Simulation summary

clean W(110) vs. amorphous SiO2 with 4.1 OH/nm², initial uptake of TaCl5 after the inhibitor aniline (100 Pa; a full layer wherever it stays), precursor at 10 Pa by transition-state theory on optB88-vdW//r2SCAN+rVV10 (no better than guessing on published processes) (remark: r2SCAN+rVV10 missed its lab check on sticking probabilities; first steps on ideal surfaces, not a film's selectivity; one patch of a glass that a learned potential made; the slab has a lower form; this approach missed its lab check on selectivity; uptake on W(110) may be too high) → log10 uptake rate on W(110) minus log10 uptake rate on SiO2 at 250 °C 0.0, log10 uptake rate on W(110) minus log10 uptake rate on SiO2 at 400 °C 0.1, log10 uptake rate on W(110) minus log10 uptake rate on SiO2 at 550 °C 0.2